Simulation summary

Crystal  Symmetry  Case  Theory  Remark  A_iso(⁴³Ca) [MHz]  Anisotropic ⁴³Ca hyperfine constant b (A∥ = a + 2b) [MHz]
wurtzite GaN  -  Ca substituting for Ga complexed with Cd substituting for Ga (Ca_Ga–Cd_Ga), charge -1, spin 1/2, about Cs symmetry, nucleus: Ca with 4 N at 2.21 to 2.25 Å, part of the defect, 2.24 Å from the atom with the most spin  DD-PBE0 on HSE06 geometries  the isotropic part lacks core polarization  -9.99  -5.43
cubic Y2O3  -  Ca substituting for Y complexed with a H interstitial defect (Ca_Y–H_i), charge -1, spin 1/2, on the Y site with 6 O at a mean 2.28 Å, about C1 symmetry, nucleus: Ca with 6 O at 2.36 to 2.38 Å, part of the defect, 4.15 Å from the atom with the most spin  DD-PBE0 on HSE06 geometries  this charge is never the stable one; the isotropic part lacks core polarization  -2.44  -0.50
monoclinic HfO2  -  Ca substituting for Hf complexed with a H interstitial defect (Ca_Hf–H_i), charge 0, spin 1/2, about C1 symmetry, nucleus: Ca with 1 H at 2.18 Å and 7 O at 2.21 to 2.48 Å, part of the defect, 2.48 Å from the atom with the most spin  PBEsol on HSE06 geometries  this charge is never the stable one; the isotropic part lacks core polarization  0.71  -1.07
wurtzite AlN  P63mc, #186  Ca substituting for Al complexed with Mg substituting for Al (Ca_Al–Mg_Al), charge 0, spin 1, about Cs symmetry, nucleus: Ca with 4 N at 2.18 to 2.25 Å, part of the defect, 2.22 Å from the atom with the most spin  HSE06 hybrid DFT  the ground state is unsure; the isotropic part lacks core polarization  -22.8  -3.51